Calculated properties

| Formula | Space group | System | Functional | Remark | Result |
|---|---|---|---|---|---|
| gas-phase reaction Hf(CH3)2Cp2 + Si(OH)(OSiH3)3 → Hf(OSi(OSiH3)3)(CH3)2Cp + CpH | - | second reactant: a molecular model of a lone silanol; surface modeled: silica | ωB97M-V//ωB97X-D3(BJ) | not checked against measurements; part of the path wasn't followed, so the barrier may be higher | activation enthalpy ΔH‡ at 298 K for the singlet pathway from isolated reactants 53.3 kJ mol⁻¹ |
| two H at a single O vacancy site in amorphous In Ga Zn oxide with In, Ga and Zn in the atomic ratio 10:1:1 | - | - | HSE06 (relaxed in HSE06) | a learned potential made the glass; not checked against measurements; in r2SCAN it would probably ionise first at some sites | standard deviation of the easiest single hop's barrier height over sites, for H hopping from metal to metal in charge state 0 0.30 eV |
| reaction Ir(acac)2* → Ir(acac)* + acac* on Si-terminated IrSi(011) (axes b < a < c) | - | acac: acetylacetonate | rev-vdW-DF2 | this method missed its lab check | Ea from the adsorbed reactant 0.51 eV |
| α-cristobalite SiO2(101) with a surface Si–CH3 density of 4.9 nm⁻² | - | surface C atom (bonded to 3 H, and to C of the adsorbate; 1.0 Å above the adsorbate-free surface's top heavy atom) beside reacted hexafluorobutadiene (turned into C5H3F6 (with CH3 from the slab, on Si)), 0.61 nm⁻² coverage | r2SCAN on r2SCAN+rVV10 geometries | other products may be lower | ground-state Bader charge of C -0.05 e; Bader atomic charge q(C) in the core-hole final state, hole charge counted -1.12 e |
| N_O defect in amorphous InGaZnO4 with a low mass density of 5.53 g cm⁻³ | - | Fermi level at the conduction band edge, reference states ½N2 and ½O2, oxygen site with original nearest neighbors Ga (1.88 Å) and Zn (1.96, 2.03, 2.12 Å) | HSE06 (relaxed in HSE06) | a learned potential made the glass; not checked against measurements, and a related check on crystals missed; one site in one model | charged-state formation energy (q = -1) 3.46 eV |
| copper germanide (Cu3Ge) | Pmmn | [100](010) slip, 2.08 Å separation of the atomic planes across the slip cut, lattice constants a > c > b | RPBE on r2SCAN geometries | not checked against measurements | unstable stacking fault energy γ_usf with relaxation only normal to the slip plane 502 mJ/m² |
| Si4O5N2 on (001) silicon | - | Si dangling bond (backed by three Si, a centre of the Pb family) with added H near the interface, z = 0.9 Å into Si, with z = 0 at interface 1 | HSE | one site in one model; shallow levels aren't counted; a lower structure may be missing | Fermi-level-independent charge state within the band gap of Si 0.00 e |
| Si–N bond cleavage by F⁻ in the silicon nitride cluster model Si(NH2)2F-NHSiH3 in aqueous solution | - | with 6 extra explicit water molecules and 1 M etchant, via an associative route | LC-ωPBE-D3(BJ)/SMD//B3LYP-D4 | this method missed its lab check | Gibbs free energy of intermediate 7 (adduct) relative to the separated reactants at 25 °C 23.7 kJ mol⁻¹; Gibbs energy of the eighth transition state relative to the separated reactants (H transfer, 25 °C) 24.8 kJ/mol; Gibbs energy of the eighth intermediate relative to the separated reactants (adduct, 25 °C) 27.2 kJ/mol; Gibbs free energy change from the separated reactants to the product complex at 25 °C -22.1 kJ mol⁻¹ |